Relaxed structures from a DFT study of B on Si's site at the perfect screw dislocation in SiC (F-43m)

They can include metastable forms and reference structures, such as a clean host or a free molecule. Learned potentials proposed many of the starting structures, and made any amorphous part.

The defect in the dipole's cell (BC288Si287, net moment 1 μB), relaxed in r2SCAN:
576
Lattice="16.3671 -15.1168 1.5399 15.8743 15.1168 -1.5401 0 0 12.3218" pbc="T T T"
Si 23.155 7.863 -0.752
C 10.639 7.193 -0.564
C 21.363 7.264 -0.596
Si 10.642 5.308 -0.516
Si 12.421 7.833 -0.46
Si 19.551 10.422 -0.462
C 14.235 4.709 -0.381
C 19.581 4.761 -0.445
Si 16.01 5.358 -0.378
C 16 7.245 -0.41
Si 17.779 7.891 -0.441
C 12.417 9.718 -0.43
C 17.77 9.779 -0.398
Si 14.191 10.367 -0.362
Si 14.263 2.823 -0.272
C 14.171 12.252 -0.249
Si 15.933 12.91 -0.22
C 10.925 -0.392 0.05
Si 31.334 0.307 0.022
C 15.876 14.796 -0.025
Si 4.421 0.368 0.069
C 19.803 -2.779 0.312
Si 10.879 -2.281 0.297
C 4.373 2.249 0.298
Si 27.677 2.781 0.322
Si 21.593 -2.11 0.372
C 25.892 2.125 0.413
C 9.129 -2.993 0.523
Si 6.146 2.869 0.504
Si 9.096 -4.821 0.6
C 6.142 4.756 0.584
C 23.399 -5.338 0.67
Si 24.062 5.326 0.683
C 24.065 7.218 0.732
C 7.286 -5.368 0.838
Si 7.937 5.342 0.817
C 7.941 7.232 0.774
Si 25.181 -4.727 0.912
Si 22.262 2.846 0.94
C 22.271 4.731 0.894
Si 9.735 7.834 0.93
C 25.156 -2.798 0.992
Si 20.465 7.899 0.981
C 20.462 9.792 1.031
Si 5.422 -2.139 1.144
C 8.272 -0.463 1.122
C 9.805 2.145 1.076
C 11.551 4.686 1.069
Si 13.33 5.329 1.134
Si 18.685 5.382 1.105
C 13.321 7.215 1.097
C 18.68 7.269 1.081
Si 15.099 7.862 1.131
Si 11.515 10.348 1.095
C 3.65 -2.802 1.201
Si 26.945 -2.241 1.22
C 20.489 2.253 1.202
Si 11.576 2.797 1.179
C 16.909 4.737 1.171
C 15.088 9.748 1.17
Si 16.864 10.397 1.169
C 15.165 2.195 1.305
Si 16.931 2.851 1.278
C 16.835 12.284 1.284
Si 20.545 0.379 1.424
C 26.827 -0.367 1.469
C 18.795 -0.285 1.526
Si 9.949 0.266 1.463
Si 15.232 0.309 1.51
C 5.317 -0.258 1.577
C 13.478 -0.35 1.558
Si 1.749 0.339 1.55
Si 28.639 0.282 1.551
C 15.406 -12.923 1.749
Si 13.522 -2.236 1.748
Si 17.173 -12.266 1.772
C 17.096 -2.827 1.768
Si 18.867 -2.167 1.782
C 28.594 2.163 1.808
Si 3.473 2.876 1.841
C 17.153 -10.379 1.878
Si 13.572 -9.795 1.914
Si 18.93 -9.732 1.941
Si 15.347 -7.256 1.919
C 15.34 -5.368 1.882
Si 17.117 -4.715 1.882
C 11.757 -2.889 1.852
C 11.789 -10.443 1.979
C 13.566 -7.906 1.953
C 18.926 -7.843 1.968
C 20.709 -5.312 2.019
Si 11.765 -4.775 1.957
Si 8.182 -2.252 2.009
Si 9.983 -7.294 2.118
Si 20.709 -7.203 2.065
C 9.986 -5.413 2.119
C 22.514 -2.788 2.063
Si 6.998 0.444 2.107
C 7.053 2.309 2.097
Si 24.984 2.788 2.079
Si 22.501 -4.69 2.151
C 24.977 4.682 2.156
Si 23.158 7.869 2.325
Si 6.378 -4.7 2.441
C 8.857 4.699 2.431
C 26.102 -5.401 2.47
C 6.386 -2.798 2.538
C 23.178 2.259 2.45
Si 8.859 2.806 2.495
Si 21.37 5.367 2.479
C 10.635 7.209 2.517
C 21.368 7.258 2.48
Si 24.299 -2.241 2.594
C 19.584 4.756 2.635
Si 10.644 5.318 2.564
Si 12.418 7.84 2.62
Si 17.778 7.888 2.638
Si 19.549 10.416 2.617
C 27.87 -2.883 2.743
Si 23.09 0.427 2.655
Si 19.595 2.874 2.741
C 14.231 4.704 2.699
Si 16.007 5.355 2.702
C 15.998 7.242 2.67
C 12.409 9.727 2.65
C 17.768 9.775 2.681
Si 14.186 10.371 2.719
Si 2.727 -2.177 2.807
Si 29.635 -2.233 2.846
C 12.481 2.161 2.782
C 17.831 2.226 2.837
Si 14.256 2.816 2.809
C 14.161 12.258 2.832
Si 15.927 12.912 2.862
C 21.424 -0.269 3.041
C 29.587 -0.348 3.037
Si 12.537 0.279 3.046
Si 17.89 0.341 3.034
C 10.734 -0.376 3.134
C 2.628 -0.293 3.058
C 16.14 -0.319 3.074
Si 26.064 0.267 3.147
Si 31.341 0.308 3.082
Si 4.364 0.359 3.142
C 15.863 14.798 3.059
C 18.074 -12.891 3.29
Si 14.497 -12.301 3.321
C 14.425 -2.864 3.303
Si 16.189 -2.205 3.271
C 14.475 -10.412 3.43
Si 16.253 -9.762 3.427
C 18.017 -5.337 3.45
Si 14.441 -4.75 3.414
C 19.772 -2.801 3.394
Si 10.836 -2.253 3.376
C 4.37 2.25 3.379
Si 27.694 2.796 3.414
C 19.827 -10.357 3.489
C 16.245 -7.874 3.46
Si 12.669 -7.286 3.511
Si 18.024 -7.226 3.49
C 12.667 -5.401 3.482
Si 19.797 -4.692 3.513
Si 21.543 -2.15 3.461
C 24.398 -0.467 3.538
C 25.921 2.144 3.514
Si 10.891 -9.813 3.565
Si 21.607 -9.725 3.629
C 10.889 -7.93 3.613
C 21.607 -7.844 3.639
C 9.047 -2.823 3.599
Si 6.135 2.924 3.595
Si 9.066 -4.747 3.676
C 6.137 4.784 3.672
Si 23.399 -7.246 3.8
C 23.405 -5.362 3.754
Si 24.063 5.332 3.764
C 24.064 7.222 3.81
C 7.281 -5.353 3.918
Si 7.94 5.347 3.9
C 7.942 7.233 3.858
Si 25.215 -4.817 3.994
C 22.269 4.738 3.989
Si 9.736 7.831 4.032
C 25.249 -2.99 4.078
Si 22.263 2.854 4.07
C 11.545 4.677 4.149
Si 20.462 7.896 4.057
C 20.455 9.783 4.111
Si 5.423 -2.16 4.222
C 9.786 2.118 4.179
C 16.908 4.736 4.25
Si 13.328 5.324 4.214
Si 18.684 5.38 4.184
C 13.319 7.213 4.176
C 18.678 7.266 4.16
Si 15.098 7.861 4.211
C 15.088 9.749 4.248
Si 11.514 10.341 4.191
Si 16.865 10.399 4.248
C 3.649 -2.812 4.279
Si 26.997 -2.279 4.304
C 20.491 2.243 4.286
Si 11.566 2.782 4.266
C 15.165 2.194 4.382
Si 16.93 2.849 4.356
C 16.838 12.287 4.362
Si 20.527 0.364 4.538
C 13.476 -0.353 4.604
C 27.043 -0.391 4.557
C 5.259 -0.292 4.634
C 18.774 -0.288 4.615
Si 1.747 0.339 4.641
Si 15.227 0.307 4.57
Si 28.737 0.279 4.635
Si 6.979 0.417 4.623
Si 9.903 0.241 4.721
C 15.407 -12.922 4.825
Si 17.174 -12.268 4.85
Si 13.517 -2.239 4.815
C 11.753 -2.895 4.909
C 17.087 -2.831 4.852
Si 18.853 -2.172 4.868
C 28.618 2.164 4.889
Si 3.472 2.875 4.925
C 17.153 -10.381 4.958
Si 13.576 -9.79 4.998
Si 18.929 -9.735 5.021
C 13.568 -7.903 5.036
C 18.923 -7.85 5.048
Si 15.346 -7.256 5.001
C 15.338 -5.368 4.965
Si 11.763 -4.778 5.025
Si 17.113 -4.718 4.964
C 11.797 -10.434 5.064
Si 20.705 -7.215 5.144
C 20.699 -5.329 5.097
C 22.488 -2.825 5.119
Si 9.983 -7.292 5.18
C 9.983 -5.412 5.168
Si 22.488 -4.713 5.224
C 24.401 -0.485 5.2
C 7.042 2.24 5.156
Si 24.963 2.796 5.173
C 24.971 4.69 5.239
Si 8.176 -2.303 5.266
Si 23.155 7.866 5.407
Si 6.369 -4.714 5.529
Si 24.298 -2.313 5.505
C 8.849 4.691 5.511
C 26.102 -5.407 5.588
C 6.368 -2.825 5.639
C 8.265 -0.472 5.607
C 23.164 2.231 5.577
Si 8.839 2.798 5.574
Si 10.642 5.307 5.646
Si 21.361 5.389 5.56
C 10.639 7.192 5.6
C 21.363 7.268 5.56
C 19.581 4.758 5.715
Si 12.421 7.832 5.702
Si 17.78 7.891 5.718
C 12.417 9.717 5.734
Si 19.552 10.421 5.697
Si 19.592 2.875 5.822
C 14.235 4.709 5.78
Si 16.01 5.357 5.782
C 16 7.245 5.75
C 17.77 9.779 5.761
Si 14.19 10.367 5.8
C 27.869 -2.894 5.851
Si 2.732 -2.171 5.887
Si 29.633 -2.238 5.942
C 12.5 2.165 5.864
C 17.826 2.225 5.918
Si 14.264 2.822 5.889
C 14.169 12.252 5.914
Si 15.932 12.91 5.943
C 2.657 -0.287 6.143
C 21.377 -0.294 6.121
Si 26.028 0.238 6.054
Si 12.622 0.28 6.125
Si 17.866 0.339 6.114
Si 23.098 0.413 6.145
C 15.874 14.796 6.139
C 10.927 -0.392 6.211
C 29.589 -0.352 6.154
C 16.112 -0.32 6.157
Si 31.339 0.307 6.183
Si 4.421 0.368 6.23
C 18.072 -12.891 6.372
Si 14.508 -12.295 6.403
C 14.411 -2.861 6.384
Si 16.177 -2.206 6.352
C 14.481 -10.409 6.511
Si 16.256 -9.76 6.507
C 16.246 -7.874 6.541
C 18.015 -5.341 6.53
Si 14.435 -4.748 6.495
C 19.769 -2.811 6.474
Si 10.88 -2.281 6.457
Si 21.542 -2.16 6.534
C 4.372 2.249 6.46
Si 27.687 2.782 6.484
C 19.827 -10.356 6.571
Si 10.887 -9.805 6.646
Si 12.666 -7.281 6.592
Si 18.024 -7.228 6.571
C 12.658 -5.394 6.564
Si 19.795 -4.698 6.593
C 25.906 2.116 6.573
Si 21.606 -9.719 6.72
C 10.881 -7.914 6.694
C 21.607 -7.837 6.724
C 9.13 -2.992 6.684
Si 6.146 2.869 6.666
C 6.142 4.756 6.745
C 23.4 -5.345 6.835
Si 9.097 -4.82 6.76
Si 24.064 5.345 6.848
Si 23.401 -7.238 6.883
C 7.942 7.231 6.937
C 24.066 7.231 6.895
C 7.286 -5.366 6.998
Si 7.937 5.341 6.979
Si 25.185 -4.745 7.083
Si 22.256 2.924 7.139
C 22.261 4.782 7.068
Si 9.735 7.833 7.097
Si 20.465 7.902 7.141
C 25.165 -2.825 7.168
C 9.805 2.145 7.238
C 11.552 4.685 7.231
C 18.68 7.27 7.24
C 20.462 9.794 7.191
Si 5.422 -2.139 7.304
C 8.273 -0.462 7.283
Si 11.576 2.797 7.34
C 16.909 4.737 7.331
Si 13.331 5.328 7.295
Si 18.685 5.384 7.265
C 13.321 7.215 7.259
Si 15.1 7.861 7.292
C 15.089 9.748 7.331
Si 11.515 10.346 7.261
Si 16.864 10.397 7.33
C 3.65 -2.802 7.361
Si 26.953 -2.253 7.387
C 20.491 2.251 7.365
Si 16.931 2.85 7.44
C 16.835 12.283 7.446
C 15.166 2.195 7.467
C 26.851 -0.378 7.636
Si 9.95 0.266 7.624
Si 20.483 0.361 7.611
C 5.317 -0.258 7.738
C 13.478 -0.35 7.721
C 18.751 -0.292 7.696
Si 1.748 0.339 7.713
Si 15.231 0.309 7.675
Si 28.651 0.279 7.716
C 15.409 -12.922 7.909
Si 17.175 -12.266 7.933
C 17.083 -2.833 7.929
Si 13.522 -2.236 7.91
Si 18.848 -2.176 7.946
C 17.154 -10.379 8.039
C 15.336 -5.37 8.044
Si 17.111 -4.72 8.043
C 11.758 -2.888 8.014
C 28.601 2.162 7.97
Si 3.473 2.876 8.003
C 11.793 -10.442 8.14
Si 13.575 -9.794 8.076
Si 18.93 -9.733 8.102
C 13.567 -7.906 8.115
C 18.925 -7.845 8.129
Si 15.346 -7.257 8.08
Si 11.766 -4.773 8.119
Si 20.708 -7.206 8.227
C 20.705 -5.316 8.179
C 22.503 -2.79 8.214
Si 8.183 -2.251 8.17
Si 24.981 2.804 8.249
Si 9.986 -7.287 8.28
C 9.987 -5.408 8.281
Si 22.497 -4.692 8.311
Si 6.998 0.444 8.267
C 7.053 2.309 8.259
C 24.981 4.695 8.316
Si 23.158 7.876 8.489
C 26.102 -5.402 8.641
Si 6.379 -4.699 8.602
Si 23.113 0.453 8.625
C 23.173 2.316 8.632
C 8.858 4.699 8.592
C 21.365 7.273 8.648
C 6.387 -2.796 8.698
Si 8.859 2.806 8.657
Si 10.644 5.318 8.726
Si 21.364 5.39 8.653
C 10.636 7.209 8.68
Si 24.293 -2.239 8.751
C 19.582 4.763 8.797
C 15.999 7.242 8.831
Si 12.42 7.839 8.782
Si 17.778 7.889 8.799
C 12.411 9.725 8.814
C 17.769 9.775 8.842
Si 19.55 10.416 8.779
C 27.869 -2.887 8.912
C 12.482 2.161 8.944
Si 19.595 2.881 8.902
C 14.232 4.704 8.861
Si 16.008 5.355 8.863
Si 14.187 10.37 8.881
Si 2.727 -2.177 8.968
Si 29.633 -2.235 9.012
C 17.832 2.228 9
Si 14.256 2.816 8.971
C 14.161 12.257 8.995
Si 15.927 12.912 9.024
C 29.58 -0.35 9.209
C 2.628 -0.294 9.219
C 16.14 -0.318 9.247
C 21.438 -0.248 9.169
Si 12.538 0.28 9.209
Si 17.889 0.344 9.209
Si 31.337 0.307 9.249
C 15.862 14.798 9.222
C 10.734 -0.375 9.296
Si 26.054 0.266 9.305
Si 4.364 0.359 9.303
Si 16.189 -2.205 9.437
C 18.074 -12.891 9.452
Si 14.5 -12.301 9.483
C 14.425 -2.864 9.466
C 19.77 -2.796 9.55
Si 10.837 -2.252 9.538
C 4.371 2.251 9.541
C 14.477 -10.412 9.592
Si 16.254 -9.761 9.588
C 16.245 -7.873 9.621
C 12.669 -5.4 9.644
C 18.017 -5.336 9.61
Si 14.442 -4.749 9.576
Si 21.54 -2.131 9.608
C 24.371 -0.44 9.623
Si 27.695 2.794 9.573
C 19.827 -10.356 9.65
Si 10.894 -9.808 9.726
Si 12.671 -7.284 9.673
Si 18.025 -7.225 9.651
Si 19.797 -4.688 9.673
C 25.926 2.142 9.669
Si 21.607 -9.724 9.79
C 10.891 -7.926 9.774
C 21.607 -7.842 9.8
Si 9.067 -4.745 9.838
C 9.048 -2.821 9.76
Si 6.135 2.925 9.756
C 6.138 4.785 9.833
C 23.403 -5.357 9.913
Si 24.059 5.334 9.927
Si 23.399 -7.242 9.961
C 7.942 7.237 10.019
C 24.064 7.224 9.972
C 7.282 -5.348 10.08
Si 7.94 5.349 10.061
Si 25.209 -4.801 10.16
C 25.234 -2.965 10.245
Si 22.268 2.864 10.223
C 22.267 4.749 10.157
Si 9.735 7.836 10.191
Si 20.461 7.9 10.225
C 9.786 2.118 10.34
C 11.546 4.676 10.31
Si 18.683 5.383 10.347
C 13.32 7.213 10.337
C 18.678 7.268 10.322
C 20.455 9.786 10.275
C 3.65 -2.812 10.44
Si 5.424 -2.16 10.383
C 20.493 2.262 10.442
Si 11.566 2.782 10.428
C 16.908 4.737 10.412
Si 13.328 5.324 10.375
Si 15.099 7.861 10.372
C 15.09 9.748 10.409
Si 11.514 10.344 10.351
Si 16.866 10.398 10.409
Si 26.986 -2.275 10.469
C 15.165 2.195 10.544
Si 16.93 2.851 10.518
C 16.839 12.286 10.523
C 27.007 -0.392 10.732
Si 15.229 0.308 10.738
Si 20.581 0.393 10.69
C 13.478 -0.352 10.769
C 5.259 -0.292 10.795
C 18.816 -0.279 10.787
Si 1.746 0.339 10.803
Si 28.713 0.276 10.805
Si 6.979 0.417 10.784
Si 9.903 0.242 10.882
C 15.407 -12.923 10.988
Si 17.174 -12.267 11.012
C 17.098 -2.824 11.015
Si 13.519 -2.238 10.978
Si 18.87 -2.163 11.032
C 17.154 -10.38 11.119
C 15.342 -5.365 11.127
Si 17.119 -4.713 11.126
C 11.754 -2.895 11.071
C 28.612 2.162 11.052
Si 3.472 2.876 11.086
C 11.797 -10.435 11.224
Si 13.577 -9.79 11.159
Si 18.93 -9.733 11.182
C 13.57 -7.902 11.197
C 18.924 -7.846 11.208
Si 15.349 -7.253 11.162
Si 11.764 -4.778 11.187
Si 9.983 -7.292 11.341
Si 20.706 -7.21 11.305
C 9.984 -5.411 11.33
C 20.702 -5.322 11.256
C 22.483 -2.816 11.265
C 24.261 -0.385 11.333
C 7.042 2.24 11.317
Si 24.943 2.761 11.315
Si 22.487 -4.7 11.381
Si 8.176 -2.302 11.428
C 24.959 4.668 11.396
Si 24.264 -2.244 11.646
C 26.1 -5.399 11.746
Si 6.369 -4.713 11.692
C 23.146 2.105 11.694
Si 8.839 2.798 11.735
C 8.849 4.692 11.671
Si 21.365 5.381 11.726
C 6.368 -2.824 11.801
C 8.265 -0.472 11.769
B 23.005 0.485 11.87
C 27.866 -2.891 12.011
Si 2.733 -2.171 12.048
C 12.5 2.165 12.025
Si 19.592 2.879 11.98
Si 29.63 -2.238 12.103
C 17.829 2.228 12.078
Si 25.953 0.258 12.211
C 29.581 -0.353 12.316
C 2.659 -0.287 12.303
C 16.127 -0.316 12.319
C 21.574 -0.206 12.287
Si 12.62 0.28 12.286
Si 17.888 0.343 12.277
C 18.072 -12.891 12.533
C 14.416 -2.859 12.545
Si 16.185 -2.202 12.514
Si 14.504 -12.297 12.565
C 14.48 -10.409 12.672
C 19.827 -10.355 12.731
Si 16.256 -9.759 12.668
C 16.249 -7.87 12.702
Si 18.029 -7.22 12.732
C 12.659 -5.396 12.725
C 18.026 -5.329 12.691
Si 14.437 -4.747 12.656
Si 10.879 -9.816 12.806
Si 12.664 -7.284 12.753
Si 19.81 -4.679 12.753
Si 21.606 -9.716 12.881
C 10.878 -7.921 12.854
C 21.608 -7.834 12.884
Si 23.401 -7.232 13.042
